We ran r2SCAN+U on SrCoP2O7 (space group P2_1/c, no. 14) and found that its energy offset ΔE to the next same-spin valence band is 0.00 eV. When RbCeCdTe3 (space group Cmcm, no. 63) is calculated with r2SCAN+rVV10, the ΔHf is -1.29 eV per atom. We ran r2SCAN on Ti2CuZn3 (space group Pmm2, no. 25) and found that its minimum copper–zinc bond distance d_min is 2.41 Å, its dNN(Zn–Zn) is 2.43 Å, its minimum titanium–zinc bond distance d_min is 2.75 Å and its minimum titanium–copper bond distance d_min is 2.76 Å. When C24H24N2O12 (space group P-1) is calculated with r2SCAN+rVV10 shifted to the HSE06 gap, the calculated energy difference ΔE (absorption onset minus band gap) is 0.01 eV, the optical absorption edge at 10 μm⁻¹ (direct transitions only) is 2.17 eV, the direct-transition absorption coefficient α(589 nm) is 0.00 per μm and the ideal solar cell efficiency for a 0.5 μm thick absorber with direct absorption only is 10.7 %.